Computed values

With B2GP-PLYP-D3(BJ)//ωB97X-D3(BJ), we obtain for the gas-phase dissociative electron attachment e⁻ + GaMe3(py) → GaMe2(py) + CH3⁻ (py: pyridine) (remark: not checked against measurements) a thermodynamic energy threshold E_thr at 0 K of 3.17 eV.
Calculations on the gas-phase dissociative ionization e⁻ + Mo(CO)5(SMe2) → Mo(CO)5 + Me2S⁺ + 2 e⁻ with B2GP-PLYP-D3(BJ)//ωB97X-D3(BJ) (remark: not checked against measurements) yield a thermodynamic energy threshold E_thr at 0 K of 10.11 eV.
Calculations on the gas-phase dissociative electron attachment e⁻ + Ge(dmae)2 → Ge(dmae)⁻ (rearranged) + dmae (dmae: 2-dimethylaminoethoxo) with ωB97M-V//ωB97X-D3(BJ) (remark: not checked against measurements) yield a thermodynamic energy threshold E_thr at 0 K of 4.02 eV.
With B2GP-PLYP-D3(BJ)//ωB97X-D3(BJ), we obtain for the gas-phase dissociative electron attachment e⁻ + YEt2(OH) → YEt(OH) + C2H5⁻ (remark: not checked against measurements) a thermodynamic energy threshold E_thr at 0 K of 2.96 eV.
With ωB97M-V//ωB97X-D3(BJ), we obtain for the gas-phase dissociative ionization e⁻ + Zr(tBu)(OMe)3 → Zr(tBu)(OMe)2 + OCH3⁺ (rearranged) + 2 e⁻ (remark: not checked against measurements) a thermodynamic energy threshold E_thr at 0 K of 12.22 eV.
With CCSD(T)//ωB97X-D3(BJ), we obtain for the gas-phase dissociative electron attachment e⁻ + ZrCpBr2 → ZrCpBr + Br⁻ (remark: not checked against measurements) a thermodynamic energy threshold E_thr at 0 K of 1.22 eV.
Calculations on the gas-phase dissociative ionization e⁻ + V(tBu)Cl3 → VCl3 + tBu⁺ + 2 e⁻ with PBE0-D3(BJ)//ωB97X-D3(BJ) (remark: not checked against measurements) yield a thermodynamic energy threshold E_thr at 0 K of 8.30 eV.
With r2SCAN-D4//ωB97X-D3(BJ), we obtain for the gas-phase dissociative ionization e⁻ + VH(NHMe)3 → V(NHMe)3 + H⁺ + 2 e⁻ (remark: not checked against measurements) a thermodynamic energy threshold E_thr at 0 K of 16.18 eV.
Calculations on the gas-phase ion-pair formation e⁻ + TeCl(NMe2) → TeCl⁻ + NMe2⁺ (rearranged) + e⁻ with B2GP-PLYP-D3(BJ)//ωB97X-D3(BJ) (remark: not checked against measurements) yield a thermodynamic energy threshold E_thr at 0 K of 5.47 eV.
Calculations on the gas-phase dissociative electron attachment e⁻ + CoF(iPr-amd) → Co(iPr-amd)⁻ + F (iPr-amd: N,N'-diisopropylacetamidinato) with B2GP-PLYP-D3(BJ)//ωB97X-D3(BJ) (remark: not checked against measurements; a ground state's spin is unsure) yield a thermodynamic energy threshold E_thr at 0 K of 5.38 eV.
Calculations on the gas-phase dissociative ionization e⁻ + Nb(O)H(OiPr)2 → NbO(OiPr)2⁺ + H + 2 e⁻ with ωB97M-V//ωB97X-D3(BJ) (remark: not checked against measurements) yield a thermodynamic energy threshold E_thr at 0 K of 10.06 eV.
With r2SCAN-D4//ωB97X-D3(BJ), we obtain for the gas-phase dissociative ionization e⁻ + MoCl3(NMe2) → MoCl3 + NMe2⁺ (rearranged) + 2 e⁻ (remark: not checked against measurements) a thermodynamic energy threshold E_thr at 0 K of 8.85 eV.
With PBE0-D3(BJ)//ωB97X-D3(BJ), we obtain for the gas-phase dissociative electron attachment e⁻ + SeCl(NHtBu) → Se(NHtBu)⁻ + Cl (remark: not checked against measurements) a thermodynamic energy threshold E_thr at 0 K of 1.30 eV.
Calculations on the neutral-ligand loss channel Pt(OH)(Me-amd) + e⁻ → Pt(OH)⁻ + Me-amd for the isolated molecule (Me-amd: N,N'-dimethylacetamidinato) with PBE0-D3(BJ)//ωB97X-D3(BJ) (remark: not checked against measurements) yield a thermodynamic energy threshold E_thr at 0 K of 2.10 eV.
Calculations on the gas-phase dissociative electron attachment e⁻ + BH(tBu)2 → BH(tBu) + tBu⁻ with PBE0-D3(BJ)//ωB97X-D3(BJ) (remark: not checked against measurements) yield a thermodynamic energy threshold E_thr at 0 K of 4.00 eV.
With CCSD(T)//ωB97X-D3(BJ), we obtain for the gas-phase electron–GeF4(NH3) collision process yielding the GeF3(NH3)⁺ fragment ion, a neutral F atom and 2 free electrons (remark: not checked against measurements) a thermodynamic energy threshold E_thr at 0 K of 12.32 eV.
Calculations on the gas-phase dissociative electron attachment e⁻ + Sc(OH)(OEt)2 → Sc(OEt)2⁻ + OH with ωB97M-V//ωB97X-D3(BJ) (remark: not checked against measurements) yield a thermodynamic energy threshold E_thr at 0 K of 4.72 eV.
With B2GP-PLYP-D3(BJ)//ωB97X-D3(BJ), we obtain for the gas-phase dissociative ionization e⁻ + Cu(acac)(thf) → Cu(thf) + acac⁺ (rearranged) + 2 e⁻ (acac: acetylacetonato, thf: tetrahydrofuran) (remark: not checked against measurements) a thermodynamic energy threshold E_thr at 0 K of 12.48 eV.
Calculations on the gas-phase dissociative ionization e⁻ + NiMe2(tmeda) → NiMe2 + tmeda⁺ + 2 e⁻ (tmeda: tetramethylethylenediamine) with ωB97M-V//ωB97X-D3(BJ) (remark: not checked against measurements; a ground state's spin is unsure) yield a thermodynamic energy threshold E_thr at 0 K of 8.92 eV.
Calculations on the gas-phase dissociative electron attachment e⁻ + RuCpH(CO) → RuCp(CO)⁻ + H with CCSD(T)//ωB97X-D3(BJ) (remark: not checked against measurements; some of this molecule's thresholds have a large triples correction) yield a thermodynamic energy threshold E_thr at 0 K of 1.77 eV.
Calculations on the gas-phase dissociative electron attachment e⁻ + Si(OMe)3(acac) → Si(OMe)2(acac)⁻ (rearranged) + OCH3 (acac: acetylacetonato) with PBE0-D3(BJ)//ωB97X-D3(BJ) (remark: not checked against measurements) yield a thermodynamic energy threshold E_thr at 0 K of 2.42 eV.
With CCSD(T)//ωB97X-D3(BJ), we obtain for the gas-phase dissociative ionization e⁻ + InMe2Ph → InMePh⁺ + CH3 + 2 e⁻ (remark: not checked against measurements) a thermodynamic energy threshold E_thr at 0 K of 8.57 eV.
With r2SCAN-D4//ωB97X-D3(BJ), we obtain for the gas-phase dissociative electron attachment e⁻ + AsMe2(NiPr2) → AsMe(NiPr2) + CH3⁻ (remark: not checked against measurements) a thermodynamic energy threshold E_thr at 0 K of 2.48 eV.
With r2SCAN-D4//ωB97X-D3(BJ), we obtain for the gas-phase ion-pair formation e⁻ + Sc(NH2)(OiPr)2 → Sc(OiPr)2⁺ + NH2⁻ + e⁻ (remark: not checked against measurements) a thermodynamic energy threshold E_thr at 0 K of 8.95 eV.
With r2SCAN-D4//ωB97X-D3(BJ), we obtain for the gas-phase dissociative electron attachment e⁻ + RuH(hfac)(CO)2 → Ru(hfac)(CO)2 + H⁻ (hfac: hexafluoroacetylacetonato) (remark: not checked against measurements) a thermodynamic energy threshold E_thr at 0 K of 2.18 eV.
With CCSD(T)//ωB97X-D3(BJ), we obtain for the gas-phase dissociative electron attachment e⁻ + Se(NEtMe)2 → Se(NEtMe) + NEtMe⁻ (remark: not checked against measurements) a thermodynamic energy threshold E_thr at 0 K of 1.24 eV.
With CCSD(T)//ωB97X-D3(BJ), we obtain for the gas-phase dissociative ionization e⁻ + AcOnBu → nBu⁺ (rearranged) + OAc + 2 e⁻ (parent molecule: butyl acetate) a thermodynamic energy threshold E_thr at 0 K of 10.98 eV.
With r2SCAN-D4//ωB97X-D3(BJ), we obtain for the gas-phase dissociative ionization e⁻ + CrO2(OH)(OiPr) → CrO2(OH) + OiPr⁺ (rearranged) + 2 e⁻ (remark: not checked against measurements; the double hybrid and the other functionals disagree) a thermodynamic energy threshold E_thr at 0 K of 9.15 eV.
Calculations on the gas-phase dissociative ionization e⁻ + TaCl4(hfac) → TaCl3(hfac) + Cl⁺ + 2 e⁻ (hfac: hexafluoroacetylacetonato) with PBE0-D3(BJ)//ωB97X-D3(BJ) (remark: not checked against measurements) yield a thermodynamic energy threshold E_thr at 0 K of 16.15 eV.
With ωB97M-V//ωB97X-D3(BJ), we obtain for the gas-phase ion-pair formation e⁻ + Ru(NH2)(hfac)(CO)2 → Ru(hfac)(CO)2⁺ + NH2⁻ + e⁻ (hfac: hexafluoroacetylacetonato) (remark: not checked against measurements) a thermodynamic energy threshold E_thr at 0 K of 9.82 eV.
Calculations on the gas-phase ion-pair formation e⁻ + CoF(iPr-amd) → Co(iPr-amd)⁺ + F⁻ + e⁻ (iPr-amd: N,N'-diisopropylacetamidinato) with B2GP-PLYP-D3(BJ)//ωB97X-D3(BJ) (remark: not checked against measurements) yield a thermodynamic energy threshold E_thr at 0 K of 8.11 eV.
Calculations on the gas-phase dissociative ionization e⁻ + Cr(CO)4(PMe3) → Cr(CO)3(PMe3)⁺ + CO + 2 e⁻ with PBE0-D3(BJ)//ωB97X-D3(BJ) (remark: not checked against measurements; a ground state's spin is unsure) yield a thermodynamic energy threshold E_thr at 0 K of 7.80 eV.